Computed values

When the (10-14) surface of MgHfN2 in R-3m is calculated with r2SCAN meta-GGA, the E_vac − E_VBM is 4.21 eV. We ran r2SCAN+rVV10 on WSiO5 in P321, #150 and found that its net magnetic moment μ is 0.00 μB/atom. When the (120) surface of Tl2PdCl3F in Amm2 is calculated with r2SCAN+rVV10, the electron affinity (EA) from the exchange-correlation functional used for the slab is 4.90 eV and the ionisation potential (IP) with the slab's exchange-correlation functional is 5.94 eV. In experiments on ZrP2 (Pnma), the density is 5.098 g/cm³ (X-ray). We ran r2SCAN+rVV10 on ZrP2 in Pnma, #62 and found that its crystal density is 5.07 g cm⁻³, its E_hull (compound itself excluded from the hull) is -65 meV/atom, its energy of cohesion is 5.47 eV per atom and its electronic density of states at the Fermi level N(E_F) is 0.13 per eV per atom.